Computed values

HSE06 predicts that cubic Mg6 O8 Ti1 (Fm-3m) has a highest principal lattice thermal conductivity at 300 K from the Peierls–Boltzmann equation with the HSE06 hybrid functional of 11.57 W m⁻¹ K⁻¹ and a ΔκL/κL from natural to isotopically pure composition (HSE06, 300 K) of 2.2 %.

r2SCAN+rVV10 predicts that trigonal Sc2 Se6 Sn1 (P-31m) has a formation energy of -1.04 eV atom⁻¹.

r2SCAN gives the (0001) face of hexagonal B1 Rb3 Se3 (P63/m) a VBM depth below vacuum of 4.18 eV.

r2SCAN+rVV10 gives rhombohedral Mg3 S4 V1 (R-3m) a G-modulus of 59 GPa and a tensile modulus of 145 GPa.

HSE06 predicts that triclinic Ge2 Li2 Mg1 O24 Sc4 Si6 (P-1) (temperature: 300) has a highest principal lattice thermal conductivity at 300 K from the Peierls–Boltzmann equation with the HSE06 hybrid functional of 7.47 W m⁻¹ K⁻¹, an average isotopically pure lattice thermal conductivity at 300 K (BTE, HSE06) of 4.69 W m⁻¹ K⁻¹, a τ_4ph⁻¹/τ_tot⁻¹ for heat-carrying phonons at T = 300 K (HSE06, Boltzmann equation) of 11.0 %, a Λ50 at 300 K (phonon BTE, HSE06) of 29.0 nm, a HSE06 lattice thermal conductivity in the a direction at 300 K from the phonon BTE of 2.96 W m⁻¹ K⁻¹ and a b-axis lattice thermal conductivity at 300 K (HSE06, phonon BTE) of 3.96 W m⁻¹ K⁻¹.

r2SCAN, intrinsic part, bands filled at 300 K gives trigonal C2 Ga6 Ta9 W1 (P312) a spin Hall conductivity σSH from the r2SCAN meta-GGA of -1402 ħ/e S/cm.

r2SCAN gives rhombohedral Bi2 La1 Sb2 Sc2 Th1 (R-3m) a magnetic moment of 0.00 μB per atom.

Boltzmann transport with scattering in proportion to the density of states (r2SCAN's bands fitted to HSE06's, with spin-orbit coupling) predicts that rhombohedral Sb4 Se3 Te3 (R3m) (temperature: 600, bands: hse06) has a Seebeck coefficient α (no doping, 600 K, 1/τ ∝ DOS) of 31 uV/K.

Boltzmann equation in r2SCAN+U gives rhombohedral Cr1 Mo1 O3 (R3c) (temperature: 300) a mean relative phonon linewidth at 300 K (BTE, r2SCAN+U) of 0.66 % and a wave-like tunneling fraction of the lattice thermal conductivity at 300 K from the Boltzmann transport equation with r2SCAN+U of 0.65 %.

r2SCAN+rVV10 predicts that monoclinic Cd1 Rb1 S3 Tl1 (Cc) (temperature: 300) has a lattice thermal conductivity along the most conductive direction at 300 K (BTE, r2SCAN) of 0.56 W m⁻¹ K⁻¹, an average LTC at 300 K excluding isotope scattering, from r2SCAN Boltzmann transport calculations of 0.47 W m⁻¹ K⁻¹, a proportion of heat-carrying phonon scattering due to four-phonon interactions in an r2SCAN BTE calculation at 300 K of 20.2 %, a Λ at κ_cum/κL = 0.5 (r2SCAN phonon BTE, 300 K) of 21.7 nm, a r2SCAN-BTE κl ∥ a at 300 K of 0.54 W m⁻¹ K⁻¹ and a lattice thermal cond. κ_latt ∥ b (T = 300 K, r2SCAN, Boltzmann eq.) of 0.56 W m⁻¹ K⁻¹.

r2SCAN+U with the gap of HSE06, with independent particles predicts that VO (Pmmn) has a k_film(365 nm) of 0.00 and a Re(ñ) of the film at 365 nm of 2.60.

r2SCAN+rVV10 predicts that rhombohedral Bi1 O4 Se1 Y1 Zr1 (R3m) has a mean atomic volume of 15.2 Å^3/atom.

r2SCAN+rVV10 gives tetragonal As4 Mg1 Zn5 (I41cd) a formation energy of -0.29 eV atom⁻¹.

r2SCAN predicts that cubic Cd4 S3 Se1 (P-43m) has a G-modulus of 16 GPa and a tensile modulus of 45 GPa.

r2SCAN predicts that rhombohedral S3 Sc1 Ti1 (R-3) has a computed VBM–CBM gap of 0.30 eV.

r2SCAN predicts that orthorhombic Al4 B4 Mo1 W3 (Pmm2) has a magnetic moment of 0.00 μB per atom.